Computed values

Within DFT (LDA), NiPt5Fe4 in P4/mmm is found to have a density of states N(E) averaged over approximately EF ± 0.4 eV of 2.051 states/eV per atom, a spin polarization P close to the Fermi level of -1.51 % and a largest atomic spin magnetic moment of 0.223 Bohr magnetons.
D019 InNi3 was studied in optB88-vdW, where its density of states N(E) averaged over approximately EF ± 0.4 eV equals 1.145 states/eV per atom, its spin polarization P close to the Fermi level equals -19.37 % and its largest atomic spin magnetic moment equals 0.171 Bohr magnetons.
Within hybrid DFT (HSE06), C substituting for O (5-fold site) in Ti4O5 in I4/m (20% C) is found to have a density of states N(E) averaged over approximately EF ± 0.4 eV of 0.171 states/eV per atom.
The neutral point defect V_Ca in Zn4CaSi3 in P4/mmm (32-atom cell) was studied in HSE03, where its density of states N(E) averaged over approximately EF ± 0.4 eV equals 0.192 states/eV per atom.
A neutral Y vacancy (next to 4 Bi and 2 S) in Y5Bi4S in I4/m (30-atom cell) was studied in DFT (LDA), where its density of states N(E) averaged over approximately EF ± 0.4 eV equals 0.247 states/eV per atom.
Within OFR2, the point defect Sb_Sn in SnIr2Ba2Si in P4mm (1 in 4) is found to have a density of states N(E) averaged over approximately EF ± 0.4 eV of 0.589 states/eV per atom.
A neutral Sc vacancy (12-fold site) in Sc4O in Pm-3m (35-atom cell) was studied in r2SCAN+D3(BJ)-ATM, where its density of states N(E) averaged over approximately EF ± 0.4 eV equals 1.298 states/eV per atom.
The neutral point defect Cu_i in Pt5SSe4Te5 in P3m1 (45-atom cell) was studied in hybrid DFT (HSE06), where its density of states N(E) averaged over approximately EF ± 0.4 eV equals 0.303 states/eV per atom.
Pb substituting for Al in beta1-Cu3Al in Fm-3m (1 in 8) was studied in r2SCAN+SOC, where its density of states N(E) averaged over approximately EF ± 0.4 eV equals 0.268 states/eV per atom.
orthorhombic perovskite calcium ruthenium trioxide was studied in HSEsol, where its density of states N(E) averaged over approximately EF ± 0.4 eV equals 0.127 states/eV per atom, its spin polarization P close to the Fermi level equals -98.82 % and its largest atomic spin magnetic moment equals 1.306 Bohr magnetons.
Within DFT (LDA), the point defect Zr_Hf (site 2 of 3) in Al2TaHf3C2 in P3m1 (1 in 12) is found to have a density of states N(E) averaged over approximately EF ± 0.4 eV of 0.345 states/eV per atom.
MoCrY2CSi2 in Cm was studied in DFT (r2SCAN), where its density of states N(E) averaged over approximately EF ± 0.4 eV equals 0.374 states/eV per atom.
Within optB88-vdW, the neutral point defect Ca_Pt (next to 2 Ca and 5 La) in Pt2La3Ca in Pmc2_1 (24-atom cell) is found to have a density of states N(E) averaged over approximately EF ± 0.4 eV of 1.031 states/eV per atom.
Within r2SCAN+rVV10, the point defect Cu_Al in D0c AlPt3 (1 in 8) is found to have a density of states N(E) averaged over approximately EF ± 0.4 eV of 0.598 states/eV per atom.
Within r2SCAN+SOC, the neutral point defect Xe_i in Ga4Cu3IrSr2 in P-4m2 (30-atom cell) is found to have a density of states N(E) averaged over approximately EF ± 0.4 eV of 0.409 states/eV per atom.
The neutral point defect V_In (site 1 of 3) in AlIn5 in Cmmm (36-atom cell) was studied in DFT-PBEsol, where its density of states N(E) averaged over approximately EF ± 0.4 eV equals 0.469 states/eV per atom.
A neutral C interstitial in Ca8As5Se in I-4 (28-atom cell) was studied in DFT-PBEsol, where its density of states N(E) averaged over approximately EF ± 0.4 eV equals 0.221 states/eV per atom.
Ga2V3N in P4_132 was studied in DFT-PBEsol, where its density of states N(E) averaged over approximately EF ± 0.4 eV equals 0.633 states/eV per atom.
Cd substituting for Sb (5-fold site) in Sr2Rh4BiSb3 in C222 (1 in 9) was studied in hybrid DFT (HSE06), where its density of states N(E) averaged over approximately EF ± 0.4 eV equals 0.426 states/eV per atom.
Within DFT-PBEsol, ordered Pt3Ga0.5Al0.5 in P4/mmm is found to have a density of states N(E) averaged over approximately EF ± 0.4 eV of 0.569 states/eV per atom.
Within rev-vdW-DF2, the point defect Sc_Ti (site 1 of 3) in NbTa4Ti3C4 in P3m1 (16.7% Sc) is found to have a density of states N(E) averaged over approximately EF ± 0.4 eV of 0.683 states/eV per atom.
Ni8HfY3 in R3m was studied in DFT-PBEsol, where its density of states N(E) averaged over approximately EF ± 0.4 eV equals 0.676 states/eV per atom.
Within DFT (r2SCAN), the point defect As_O in modified-fluorite ruthenia (1 in 16) is found to have a density of states N(E) averaged over approximately EF ± 0.4 eV of 0.563 states/eV per atom.
Within r2SCAN+SOC, the neutral point defect V_Hf (site 2 of 3) in NbHf3CN2 in Imm2 (35-atom cell) is found to have a density of states N(E) averaged over approximately EF ± 0.4 eV of 0.407 states/eV per atom.